Simulation summary

Formula & Symmetry & System & Functional & Result \\
\hline
Ga2Ag3Ca & #191 & neutral N_i defect, simulation box of 36 atoms & optB88-vdW & D(E) averaged from about 0.4 eV below to about 0.4 eV above E_F 0.378 states/eV per atom \\
Mg2Y3CrS8 & R-3m & - & HSE06 hybrid DFT & theoretical largest eigenvalue gap in the neighborhood of the Fermi level 2.042 eV; theoretical E_LUMO − E_HOMO 2.042 eV; largest local spin magnetic moment μ_spin 3.060 μB \\